First-principles data

InGaZnO4 in the amorphous phase, In atom (bonded to 6 O; 2.70 Å from the defect) at interstitial H (charge -1; as a hydroxyl; nearest metals Zn at 2.6 Å, Zn at 2.7 Å, In at 2.7 Å, In at 2.9 Å and Zn at 3.4 Å) by LAK on r2SCAN geometries (remark: such values missed their lab check, which had only other elements; a learned potential made the glass; it may ionize in a larger cell; metals trap two of the electrons, and in HSE06 such forms are almost never as stable as charge +1) → quadrupole coupling C_Q of ¹¹⁵In -262 MHz